First-principles data

With LDA, we obtain for ordered Cs$_{0.5}$K$_{0.5}$RbZrF$_6$ (space group P3m1, No. 156) (remark: doubtful: it includes the strain energy of another functional's geometry) a formation energy from the elements of -3.59 eV/atom. With HSE06@PBE, we obtain for the (001) surface plane of scheelite-type hafnium germanate (7.9 Å film) an EA of 3.67 eV.